Calculated properties

compound	space group	system	method	result
C23H14O	P-1	-	r²SCAN+rVV10	average Bader volume per C atom 10.5 Å^3; average Bader volume per H atom 6.6 Å^3; average Bader volume per O atom 17.4 Å^3
GdErH2Br4	P-6m2	gadolinium-155 Mössbauer spectra	r²SCAN+rVV10	Gd IS (vs. SmPd3 source) 0.59 mm/s; signed quadrupole coupling constant (QCC) of Gd 4.11 mm/s; gadolinium electric field gradient (V_zz) 9.34 ×10²¹ V/m²; Gd-site field-gradient asymmetry parameter 0.00
Ti2C	Pbcn	-	r2SCAN meta-GGA	DOS(E_F) 0.64 per eV per atom
SrZnGa3	I4mm	-	r2SCAN meta-GGA	strontium electric field gradient (V_zz) 2.35 ×10²¹ V/m²; Sr-site field-gradient asymmetry parameter 0.00; magnitude of e²qQ/h at the Sr site 17.3 MHz; position of the highest-frequency peak in the strontium NQR spectrum 2.88 MHz; zinc electric field gradient (V_zz) -2.38 ×10²¹ V/m²; Zn-site field-gradient asymmetry parameter 0.00
ZnMnSn2O6	R3	-	r²SCAN+U	elastic shear modulus 53.2 GPa; elastic modulus (E) 144 GPa; Poisson's ratio ν 0.35; crystal density 6.41 g/cm^3; bulk modulus of elasticity 157 GPa; A_U 1.4
ZnCrN2	Pna2_1	-	r2SCAN meta-GGA	net magnetization 0.52 T; degree of spin polarisation at the Fermi energy 100 %
C14H24N6O12S2Zn	P-1	-	r²SCAN+rVV10	n(N 2p) per atom summed over filled states 3.5; DOS-weighted average of E − E_VBM over occupied N 2p states -6.15 eV; n(H 1s) per atom summed over filled states 0.5; DOS-weighted average of E − E_VBM over occupied H 1s states -7.04 eV; n(Zn 3d) per atom summed over filled states 10; DOS-weighted average of E − E_VBM over occupied Zn 3d states -5.05 eV
Fr2Np3O8(TeO3)2	P-1	-	r²SCAN+U	Np–O nearest-neighbor distance 1.78 Å; Te–O nearest-neighbor distance 1.86 Å; Fr–O nearest-neighbor distance 3.08 Å
Sr8P5F	I-4	-	r²SCAN with spin–orbit coupling	SOC-induced valence-band spin splitting 0.00 meV; energy separation of the spin-split conduction bands 0.00 meV
Ca2Pt3AgGa4	P-4m2	-	r2SCAN meta-GGA	DOS(E_F) 0.50 per eV per atom
Mo6Fe3RhN2	P2_1	-	r2SCAN meta-GGA	Mo–N nearest-neighbor distance 2.08 Å; smallest iron–iron separation d_min 2.45 Å; Fe–Rh nearest-neighbor distance 2.52 Å
Hf2Cu3Ga	Fmmm	-	r2SCAN meta-GGA	L* (CIELAB colour) 78; CIELAB a* -1; color parameter b* 10; CIELAB chroma C* 10